DFT results

compound & space group & functional & atomic volume [Å^3/atom] \\
\hline
Rh2IrPt4Cu2 & I4mm & PBEsol & 13.8 \\
AcPdBi & P63mc & PBEsol & 27.6 \\